Computed values

formula	system	method	remark	E_ads of the molecule (negative = bound) [eV]
a-SiO2 with a surface OH coverage of 4.1 per nm²	Hf(NO3)4 adsorbed on a full inhibitor layer of bis(dimethylamino)dimethylsilane (bound by SiMe2(NMe2)2 + H* → SiC4H12N* + C2H7N; 2.1 per nm²), less one molecule per cell,, 1.45 nm² cell	r2SCAN+rVV10	not checked against measurements; one patch of a glass that a learned potential made; the reference layer relaxed to a lower form; the slab has a lower form	-0.91